{"compound": "unsupported 5-cation-layer Hf₀.₅Zr₀.₅O₂ (1̄11) slab cleaved from the monoclinic P21/c phase", "system": "cations ordered in alternating Hf and Zr planes, 5 H₂O per surface, in-plane cell area 44 Å²", "method": "r2SCAN+rVV10", "remark": "not checked against measurements; some molecules are loosely bound and turn easily; sensitive to the arrangement of H; the k-mesh can miss a band edge", "electron affinity (from the bulk band edge, face with the lower vacuum level) [eV]": 1.39}